Simulation summary

At the r2SCAN+U level, a (010)-oriented surface of triclinic Ca3Cr3(PO4)4 in P-1 (O-terminated, with O and Ca beneath, from the bulk band edges) shows an electron affinity of 1.74 eV. According to DFT-r2SCAN, the (001) surface of La2Ni4SnSb3 in P-4m2 (ending in Ni over SnSb) has a work function of 4.41 eV. According to r2SCAN+rVV10, a small electron polaron in B3 magnesium selenide (remark: no self-trapped carrier was found) has a polaron binding energy of 0.00 eV. According to r2SCAN with HSE06 band edges, a Li_Mg center in tetragonal ordered Mg0.75Cd0.125Zn0.125O in P4/mmm (site 1a at 0 0 0, in the growth that favours it most) has an energy of defect formation with the Fermi level at the gap centre of -1.16 eV. According to DFT-r2SCAN, a dilute O solute on N's site in Ti7TaN8 in Fm-3m has a heat of solution ΔH_sol at the solubility limit of 0.20 eV and a misfit volume ΔV of 1.0 Å³ per solute atom. According to DFT-r2SCAN, a (10-10)-oriented surface of rhombohedral La4Ge3S12 in R3c (Ge-terminated, with LaS beneath and, on the other side, S-terminated, with Ge beneath) has a surface energy averaged over both terminations of 0.60 J/m², an occupied surface-state level above the bulk VBM of 0.88 eV, a depth of empty surface states below the conduction band minimum of 0.54 eV and a mean tensile surface stress τ (in-plane average) of 0.7 N/m. According to DD-RSH-CAM, a Ga_Mg center in monoclinic AgMgGaSe3 in Cm has a (1+/0) CTL above the VBM of 1.83 eV and a (1+/0) CTL below the CBM of 0.03 eV. According to DFT-HSE06, a (001)-oriented surface of orthorhombic CsGdSiS4 in P212121 (Cs-terminated, with S beneath, from the bulk band edges) has an electron affinity of 0.50 eV. According to r2SCAN+rVV10 with HSE06 band edges, a Te_Zn center in tetragonal Zn3BeTe4 in I-42m (site 2a at 0 0 0) has a (1-/2-) CTL above the VBM of 1.58 eV and a (1-/2-) CTL below the CBM of 1.21 eV. At the DFT-r2SCAN level, vacancy-assisted diffusion of substitutional silicon on zirconium sites in rock-salt zirconium nitride (remark: The lowest form has the vacancy as far from the guest as the definition allows, so they may repel, and be kept together only by the definition) shows a 3D migration barrier of 2.71 eV and a peak energy of the highest guest-atom jump of 0.96 eV. At the DFT-HSE06 level, As on Ge's site next to Si on Ge's site in diamond-cubic Ge in Fd-3m (remark: shallow levels aren't counted) shows an only thermodynamically stable charge state of 1 e. At the r2SCAN+rVV10 level, a (11-1)-oriented surface of monoclinic ordered AgIn0.5Ga0.5TeSe in C2 (Ag-terminated, with Se beneath and, on the other side, Te-terminated, with In beneath) shows a surface energy averaged over both terminations of 0.44 J/m² and a mean tensile surface stress τ (in-plane average) of 0.0 N/m.